Calculated properties

ZrF$_{4}$ (β polymorph), ($\bar{1}$11) surface, reaction Zr(NMe2)4* → Zr vacancy + Zr(NMe2)4(g) at a top Zr atom (originally bonded to 6 F), 1.80 nm² cell; r²SCAN+rVV10 (remark: not checked against measurements; a state may be metastable); E$_{des}$ of the etch product: 2.78 eV
MgF$_{2}$ (110) surface, reaction Mg(Me2amd)* + F* → Mg vacancy + MgF(Me2amd)(g) (Me2amd = N,N'-dimethylacetamidinate) at a top Mg atom (originally bonded to 5 F), 1.58 nm² cell; r²SCAN+rVV10 (remark: not checked against measurements); E$_{des}$ of the etch product: 5.72 eV
fluorine-passivated α-Al$_{2}$O$_{3}$(0001) with 10.2 fluorine atoms per nm², reaction Al(CH3)* + 2 F* → Al vacancy + AlF2(CH3)(g) at a top Al atom (originally bonded to 3 F and 3 O), in a rebuilt form of the surface, 1.37 nm² cell; ωB97M-V//r²SCAN+rVV10 (remark: not checked against measurements; a state may be metastable; the surface has many rebuilt forms, and lower ones may exist); E$_{des}$ of the etch product: 4.40 eV
ScF$_{3}$(100) at its fivefold site, reaction Sc(OH)3* → Sc vacancy + Sc(OH)3(g) at a top Sc atom (originally bonded to 5 F), 1.62 nm² cell; ωB97M-V//r²SCAN+rVV10 (remark: not checked against measurements; includes a rearrangement of the surface; the vacancy's form may be peculiar to r2SCAN+rVV10); E$_{des}$ of the etch product: 5.75 eV
GaF$_{3}$(01$\bar{1}$2) + 1 GaF$_{3}$ unit, reaction Ga(NMe2)* + 2 F* → GaF2(NMe2)(g) at the added Ga atom (originally bonded to 6 F), 2.01 nm² cell; r²SCAN+rVV10 (remark: not checked against measurements; a state may be metastable); E$_{des}$ of the etch product: 3.60 eV
ZrF$_{4}$ (β polymorph), (100) surface, reaction Zr(DME)* + 4 F* → Zr vacancy + ZrF4(DME)(g) (DME = 1,2-dimethoxyethane) at a top Zr atom (originally bonded to 6 F), 1.54 nm² cell; RPBE//r²SCAN+rVV10 (remark: not checked against measurements); E$_{des}$ of the etch product: -0.05 eV
CoCl2(10-14), reaction Co(OH)2* → Co vacancy + Co(OH)2(g) at a top Co atom (originally bonded to 5 Cl), 1.49 nm² cell; r²SCAN+rVV10 (remark: not checked against measurements; a structure isn't fully relaxed); E$_{des}$ of the etch product: 3.67 eV
α-PdCl$_{2}$ (110) surface, reaction Pd(PMe3)2* + 2 Cl* → Pd vacancy + PdCl2(PMe3)2(g) at a top Pd atom (originally bonded to 4 Cl), 1.55 nm² cell; RPBE//r²SCAN+rVV10 (remark: not checked against measurements; a state may be metastable); E$_{des}$ of the etch product: 0.07 eV